## CuIn₄ (P4/mmm, #123)
r2SCAN+rVV10 results
density ρ: 7.46 g/cm3
energy of cohesion: 2.94 eV/atom
N(EF): 0.33 per eV per atom